Simulation summary

r²SCAN+rVV10 run on InY6As2Se3 (C2/m, No. 12) finished: maximum ρλ over the transport axes = 35.3 ×10⁻¹⁶ Ω m²
DFT-r2SCAN run on Al2Cs2Si3O10 (Fdd2, No. 43) finished: mean Bader effective charge QB of Cs = 0.91 e, mean Bader effective charge QB of Al = 2.58 e, mean Bader effective charge QB of Si = 3.33 e, mean Bader effective charge QB of O = -1.70 e
DFT-r2SCAN run on BaAuGa2Sn (Imm2) finished: CIELAB lightness L* = 78, CIELAB a* (+ red, − green) = 2, CIELAB b* (+ yellow, − blue) = 0.00, C* value in CIELAB color space = 2
r²SCAN+rVV10 run on HfI2Cl2 (P2/c) finished: E above hull = 6 meV per atom, crystal binding energy relative to isolated atoms = 4.03 eV/atom, density = 4.86 g cm⁻³, ΔHf (incl. SOC) = -1.582 eV/atom
r²SCAN+rVV10 run on magnesium telluride (P6_3/mmc, No. 194) finished: pressure derivative of the band gap = 15.5 meV/GPa, theoretical V(dE_g/dV) = -0.80 eV, theoretical slope of the minimum direct gap vs. ln(V/V0) = -1.93 eV, K = 51.8 GPa
DFT-r2SCAN run on InRhPuO6 (P-31c) finished: ab-plane effective electron mass = 34 m_0
r²SCAN+rVV10 run on NpAcRb2Se4 (P2/m, No. 10) finished: Np-projected spin moment magnitude from a calculation with spin-orbit coupling = 3.64 μ_B, total ms (with SOC) = 3.88 μB per formula unit
r²SCAN+rVV10 run on BiBa3As (Cmmm, No. 65) finished: volume-normalised absorption cross-section of a small spherical particle in water over 400–700 nm = 11 μm²/μm³, volume-normalised absorption cross-section of a small spherical particle in water over 700–1350 nm = 2.4 μm²/μm³
DFT-r2SCAN run on Pt2Ca3Sr2 (C2/m, No. 12) finished: Sr-4d N(EF) per eV per Sr atom = 0.36, Ca-3d N(EF) per eV per Ca atom = 0.27, Pt-5d N(EF) per eV per Pt atom = 0.067
r²SCAN+rVV10 shifted to the HSE06 gap run on HgNa2GeS4 (I-4, No. 82) finished: ordinary refractive index at 589 nm = 2.34, refractive index for 589 nm light polarised parallel to the c-axis = 2.28
r²SCAN+rVV10 run on SnIn6Te10 (C2, No. 5) finished: b-axis hole mass mh,b = 0.92 m_0, effective mass of holes at 7° to the ab-plane normal = 1.1 m_0, hole mass 7° off the a-axis = 2.5 m_0
DFT-r2SCAN run on Ba3LaInO6 (R-3c) finished: mean Bader effective charge QB of Ba = 1.54 e, mean Bader effective charge QB of La = 2.00 e, mean Bader effective charge QB of In = 1.80 e, mean Bader effective charge QB of O = -1.40 e
r²SCAN + spin-orbit coupling run on KNaBe2F6 (C2/c) finished: band gap Eg including spin-orbit coupling (r2SCAN) = 8.27 eV
DFT-r2SCAN run on K3LiPb3O8 (R-3m) finished: shortest Pb–O bond length = 2.18 Å, shortest Li–O bond length = 2.25 Å, shortest K–O bond length = 2.66 Å
DFT-r2SCAN run on AuPdLa (P-62m, No. 189) finished: λ at the reflectance dip = 480 nm, R_min at the reflectivity dip = 38 %
DFT-r2SCAN run on Zn3PdY2 (Pmm2, No. 25) finished: stiffness coefficient c11 = 88.2 GPa, stiffness coefficient c12 = 53.2 GPa, stiffness coefficient c13 = 61.9 GPa, stiffness coefficient c22 = 145 GPa, stiffness coefficient c23 = 70.8 GPa, stiffness coefficient c33 = 144 GPa
DFT-r2SCAN run on PtHfSi (Pnma, No. 62) finished: theoretical band gap = 0.00 eV
DFT-r2SCAN run on Sn2Ga2ZnAg7 (Cmmm, No. 65) finished: g(EF) = 0.33 per eV per atom
r²SCAN+rVV10 shifted to the HSE06 gap run on C9H10Cl2CuN2 (P-1, No. 2) finished: static index of refraction (electronic only) = 1.78, electronic dielectric constant = 3.18, n at 589 nm = 1.84, birefringence in the long-wavelength limit = 0.338, birefringence (λ = 589 nm) = 0.390, νd = 16
DFT-r2SCAN run on BaSrGe2 (Pmc21) finished: 450 nm reflectance = 45 %, 550 nm reflectance = 41 %, 633 nm reflectance = 42 %, 650 nm reflectance = 41 %
DFT-r2SCAN run on Ga5Sc4Si2 (P2/m, No. 10) finished: V/N = 18.2 Å3/atom
r²SCAN+U run on VCaO3 (P-1, No. 2) finished: conduction-band effective mass 19° off the ac-plane normal = 3.4 m_0, effective electron mass at 12° to the [101] direction = 6.0 m_0, effective electron mass at 20° to the [10−1] direction = 12 m_0
DFT-r2SCAN run on InPt4La (F-43m, No. 216) finished: Bader volume averaged over La sites = 18.9 Å³, Bader volume averaged over Pt sites = 19.2 Å³, Bader volume averaged over In sites = 18.3 Å³
DFT-r2SCAN run on Ga3Ir4NiY2 (P-4m2, No. 115) finished: Fermi-level density of states g(EF) in the presence of SOC = 0.53 per eV per atom